Task: estimate the r2SCAN+U result for K$_{2}$AgPuCl$_{6}$ (No. 14).
Answer: mean Bader charge (K) 0.88 e, mean Bader charge (Ag) 0.65 e, mean Bader charge (Pu) 2.04 e and mean Bader charge (Cl) -0.74 e

Task: estimate the r2SCAN meta-GGA result for Y$_{2}$PdO$_{4}$ (No. 61).
Answer: mean Bader charge (Y) 2.22 e, mean Bader charge (Pd) 0.78 e and mean Bader charge (O) -1.30 e

Task: estimate the r2SCAN meta-GGA result for SrPtAl11 (C2/m).
Answer: mean Bader charge (Sr) 1.27 e, mean Bader charge (Pt) -3.90 e and mean Bader charge (Al) 0.24 e

Task: estimate the r2SCAN meta-GGA result for RuAuZn2 (P4/mmm).
Answer: mean Bader charge (Ru) -0.37 e, mean Bader charge (Au) -0.56 e and mean Bader charge (Zn) 0.47 e

Q: What does r2SCAN+rVV10 give for C$_{24}$H$_{20}$Cd$_{2}$Cl$_{2}$N$_{12}$O$_{2}$ (No. 2)?
A: The mean Bader charge (Cd) is 1.27 e, the mean Bader charge (C) is 0.27 e, the mean Bader charge (O) is -1.19 e, the mean Bader charge (N) is -0.78 e, the mean Bader charge (H) is 0.20 e and the mean Bader charge (Cl) is -0.71 e.

Task: estimate the r2SCAN meta-GGA result for Ca2Zn4GaAl3 (P-4m2).
Answer: mean Bader charge (Ca) 1.37 e, mean Bader charge (Zn) -1.08 e, mean Bader charge (Ga) -0.43 e and mean Bader charge (Al) 0.67 e

Task: estimate the r2SCAN meta-GGA result for Mg$_{2}$GaAs (No. 166).
Answer: mean Bader charge (Mg) 1.59 e, mean Bader charge (Ga) -0.71 e and mean Bader charge (As) -2.47 e

Q: What does r2SCAN meta-GGA give for YAu$_{4}$Bi (No. 216)?
A: The mean Bader charge (Y) is 1.87 e, the mean Bader charge (Au) is -0.47 e and the mean Bader charge (Bi) is 0.01 e.

Q: What does r2SCAN meta-GGA give for BaLa$_{2}$Ta$_{2}$N$_{6}$ (No. 139)?
A: The mean Bader charge (Ba) is 1.44 e, the mean Bader charge (La) is 1.91 e, the mean Bader charge (Ta) is 2.41 e and the mean Bader charge (N) is -1.68 e.

Task: estimate the r2SCAN meta-GGA result for PtAl$_{3}$ (No. 11).
Answer: mean Bader charge (Pt) -4.45 e and mean Bader charge (Al) 1.48 e

Q: What does r2SCAN meta-GGA give for FeCo6 (C2/m)?
A: The mean Bader charge (Fe) is 0.26 e and the mean Bader charge (Co) is -0.04 e.

Q: What does r2SCAN+U give for CrPO4 (Pnma)?
A: The mean Bader charge (Cr) is 1.97 e, the mean Bader charge (P) is 3.87 e and the mean Bader charge (O) is -1.46 e.

Task: estimate the r2SCAN meta-GGA result for AgZn$_{8}$Ga$_{2}$ (No. 12).
Answer: mean Bader charge (Ag) -0.37 e, mean Bader charge (Zn) 0.07 e and mean Bader charge (Ga) -0.08 e

Task: estimate the r2SCAN+rVV10 result for LaAlTe$_{3}$ (No. 62).
Answer: mean Bader charge (La) 1.73 e, mean Bader charge (Al) 1.87 e and mean Bader charge (Te) -1.20 e

Task: estimate the r2SCAN meta-GGA result for Eu$_{3}$BiO$_{7}$ (No. 2).
Answer: mean Bader charge (Eu) 2.09 e, mean Bader charge (Bi) 2.59 e and mean Bader charge (O) -1.27 e

Task: estimate the r2SCAN meta-GGA result for Ba$_{2}$Sr$_{3}$Al$_{5}$Ge (No. 187).
Answer: mean Bader charge (Ba) 1.06 e, mean Bader charge (Sr) 1.26 e, mean Bader charge (Al) -0.74 e and mean Bader charge (Ge) -2.23 e

Task: estimate the r2SCAN+rVV10 result for Sr$_{2}$ScGeSe$_{5}$ (No. 36).
Answer: mean Bader charge (Sr) 1.53 e, mean Bader charge (Sc) 1.80 e, mean Bader charge (Ge) 0.81 e and mean Bader charge (Se) -1.14 e

Task: estimate the r2SCAN+rVV10 result for NaSn$_{3}$P$_{3}$ (No. 26).
Answer: mean Bader charge (Na) 0.84 e, mean Bader charge (Sn) 0.68 e and mean Bader charge (P) -0.96 e

Task: estimate the r2SCAN meta-GGA result for InHfF$_{5}$ (No. 14).
Answer: mean Bader charge (In) 0.94 e, mean Bader charge (Hf) 2.94 e and mean Bader charge (F) -0.78 e

Task: estimate the r2SCAN meta-GGA result for Li$_{3}$BiZn$_{2}$O$_{6}$ (No. 12).
Answer: mean Bader charge (Li) 0.91 e, mean Bader charge (Bi) 2.54 e, mean Bader charge (Zn) 1.32 e and mean Bader charge (O) -1.32 e

Q: What does r2SCAN+rVV10 give for FeTa$_{2}$S$_{4}$ (No. 164)?
A: The mean Bader charge (Fe) is 0.96 e, the mean Bader charge (Ta) is 1.65 e and the mean Bader charge (S) is -1.07 e.

Task: estimate the r2SCAN meta-GGA result for LiZr$_{4}$S$_{8}$ (No. 216).
Answer: mean Bader charge (Li) 0.89 e, mean Bader charge (Zr) 2.15 e and mean Bader charge (S) -1.19 e

Task: estimate the r2SCAN meta-GGA result for Na3Ca2NbO6 (Fddd).
Answer: mean Bader charge (Na) 0.86 e, mean Bader charge (Ca) 1.54 e, mean Bader charge (Nb) 2.80 e and mean Bader charge (O) -1.41 e

Q: What does r2SCAN meta-GGA give for CuSnP$_{2}$ (No. 122)?
A: The mean Bader charge (Cu) is 0.30 e, the mean Bader charge (Sn) is 0.96 e and the mean Bader charge (P) is -0.63 e.

Task: estimate the r2SCAN meta-GGA result for CaY$_{2}$Al$_{6}$ (No. 191).
Answer: mean Bader charge (Ca) 1.26 e, mean Bader charge (Y) 1.44 e and mean Bader charge (Al) -0.69 e

Q: What does r2SCAN meta-GGA give for Cu$_{2}$MgSnSe$_{4}$ (No. 111)?
A: The mean Bader charge (Cu) is 0.43 e, the mean Bader charge (Mg) is 1.64 e, the mean Bader charge (Sn) is 1.22 e and the mean Bader charge (Se) is -0.93 e.

Task: estimate the r2SCAN+rVV10 result for Cs$_{3}$HgCl$_{5}$ (No. 62).
Answer: mean Bader charge (Cs) 0.87 e, mean Bader charge (Hg) 0.84 e and mean Bader charge (Cl) -0.69 e

Q: What does r2SCAN+rVV10 give for C$_{32}$H$_{26}$Mn$_{2}$N$_{4}$O$_{10}$ (No. 2)?
A: The mean Bader charge (N) is -1.36 e, the mean Bader charge (H) is 0.17 e, the mean Bader charge (Mn) is 1.54 e, the mean Bader charge (C) is 0.34 e and the mean Bader charge (O) is -1.29 e.

Q: What does r2SCAN+U give for Bi$_{2}$FeF$_{11}$ (No. 72)?
A: The mean Bader charge (Bi) is 2.64 e, the mean Bader charge (Fe) is 2.17 e and the mean Bader charge (F) is -0.68 e.

Task: estimate the r2SCAN+rVV10 result for Sr3CaBr8 (R-3m).
Answer: mean Bader charge (Sr) 1.59 e, mean Bader charge (Ca) 1.58 e and mean Bader charge (Br) -0.79 e

Q: What does r2SCAN+rVV10 give for Li3CmI6 (C2)?
A: The mean Bader charge (Li) is 0.91 e, the mean Bader charge (Cm) is 1.79 e and the mean Bader charge (I) is -0.75 e.

Q: What does r2SCAN meta-GGA give for K$_{4}$Ag$_{3}$F$_{10}$ (No. 139)?
A: The mean Bader charge (K) is 0.91 e, the mean Bader charge (Ag) is 1.21 e and the mean Bader charge (F) is -0.73 e.